DFT results

Compound, Space group, Theory, Spin-orbit-induced spin splitting in the valence band [meV], Spin-splitting parameter α of the valence band [eV Å], SOC-induced conduction-band spin splitting [meV], Coefficient α of the linear-in-k spin splitting in the conduction band [eV Å]
hexagonal Al2(SeO3)3 (aluminum selenite), P6_3/m, r²SCAN with spin–orbit coupling, 0.00, 0.00, 0.00, 0.00
rhombohedral Te (tellurium), R-3, r²SCAN with spin–orbit coupling, 0.00, 0.00, 0.00, 0.00
monoclinic Cs3La2Se6Y, C2/m, r²SCAN with spin–orbit coupling, 0.00, 0.00, 0.00, 0.00
monoclinic O13P4Sb2, C2/c, r²SCAN with spin–orbit coupling, 0.00, 0.00, 0.00, 0.00